DFT results

The initial uptake of tricarbonyl(1,3-cyclohexadiene)ruthenium after the inhibitor (dimethylamino)trimethylsilane (100 Pa; a layer with a one-molecule gap in each cell wherever it stays, which leaves SiOCH with none) on bare Ru(0001) against SiOCH (modelled by methylated amorphous SiO2 with 2.8 Si-CH3 and 1.4 OH per nm²) (10 Pa precursor partial pressure) was studied in transition-state theory on optB88-vdW//r²SCAN+rVV10 (no better than guessing on published processes) (remark: r2SCAN+rVV10 missed its lab check on sticking probabilities; first steps on ideal surfaces, not a film's selectivity; one patch of a glass that a learned potential made; the limits are for a further step that takes 1 s or no time; the slab may have a lower form; this approach missed its lab check on selectivity; uptake on Ru(0001) may be too high), where its lower limit of log10 of the uptake rate on Ru(0001) over that on SiOCH (150 °C) equals 11.7, its lower limit of log10 of the uptake rate on Ru(0001) over that on SiOCH (250 °C) equals 10.7, its lower limit of log10 of the uptake rate on Ru(0001) over that on SiOCH (350 °C) equals 10.0, its upper limit of log10 of the uptake rate on Ru(0001) over that on SiOCH (150 °C) equals 13.3, its upper limit of log10 of the uptake rate on Ru(0001) over that on SiOCH (250 °C) equals 12.6 and its upper limit of log10 of the uptake rate on Ru(0001) over that on SiOCH (350 °C) equals 11.4.